Calculated properties

reduced-density amorphous InGaZnO4 (ρ = 5.53 g cm⁻³), O atom (bonded to 1 In, 1 Ga and 2 Zn; 2.49 Å from the defect) at an O vacancy holding two H (charge 0; as two H on metals; the missing O was bonded to 2 In, 1 Ga and 1 Zn; nearest metals Ga at 1.7 Å, Zn at 2.1 Å, In at 2.5 Å, In at 2.8 Å and Ga at 2.9 Å) by LAK on r2SCAN geometries (remark: such values missed their lab check; a learned potential made the glass) → ¹⁷O QCC (C_Q) 1.48 MHz